Computed values

[LDA] MoSeTe (R3m, #160), +2% (0001) biaxial strain: strain energy per atom = 9.605 meV atom⁻¹, average in-plane normal stress (+ tensile, − compressive) = 3.555 GPa
[r2SCAN] In3Cu5O4 (C2), -1% biaxial strain in the (001) plane: strain energy per atom = 0.275 meV atom⁻¹, average in-plane normal stress (+ tensile, − compressive) = -0.276 GPa
[PET-OMAD-S (machine-learned potential)] Sr2HfZrO6 (P4/mbm, #127), +1.2% (001) biaxial strain: strain energy per atom = 3.458 meV atom⁻¹, average in-plane normal stress (+ tensile, − compressive) = 3.345 GPa
[PET-OMat-S (machine-learned potential)] In2Ga2PAs2Sb (Pmm2, #25), [001] axis strained uniaxially by +1.6%: strain energy per atom = 1.116 meV atom⁻¹, uniaxial stress (tension positive) = 0.843 GPa
[PET-MAD-S 1.6 (machine-learned potential)] CSi7 (R3, #146), -0.8% (0001) biaxial strain: strain energy per atom = 1.237 meV atom⁻¹, average in-plane normal stress (+ tensile, − compressive) = -1.603 GPa
[PBE] Ga5Al2P2As5 (R3m), -1.5% uniaxial strain along [1-100]: strain energy per atom = 1.925 meV atom⁻¹, uniaxial stress (tension positive) = -1.708 GPa
[PET-OMat-S (machine-learned potential)] Cr3CoS4Br4, two-dimensional (2D) nanosheet, uniaxially strained by -1.2% along a shortest lattice vector: strain energy per atom = 1.186 meV atom⁻¹, σ2D (uniaxial, tensile positive) = -1.192 N/m
[r2SCAN+D3(BJ)] bulk Janus 3R-MoSSe, -3% (0001) biaxial strain: strain energy per atom = 29.04 meV atom⁻¹, average in-plane normal stress (+ tensile, − compressive) = -8.507 GPa
[PET-OMAD-S (machine-learned potential)] Al5PAs4 (R3m), +1% biaxial strain in the (0001) plane: strain energy per atom = 2.105 meV atom⁻¹, average in-plane normal stress (+ tensile, − compressive) = 1.493 GPa
[PET-OMAD-S (machine-learned potential)] Sr2N (R-3m, #166), uniaxial ε_[0001] = +1%, ε⊥ = 0: strain energy per atom = 0.164 meV atom⁻¹, uniaxial stress (tension positive) = 0.171 GPa
[r2SCAN] NaGe5 (P-42_1m, #113), [110] axis strained uniaxially by +1% (remark: doubtful): strain energy per atom = 0.805 meV atom⁻¹
[Stillinger-Weber (force field)] ordered Hg0.5Zn0.5S (P6_3mc, #186), [11-20] axis strained uniaxially by +0.8%: strain energy per atom = 0.382 meV atom⁻¹, uniaxial stress (tension positive) = 0.685 GPa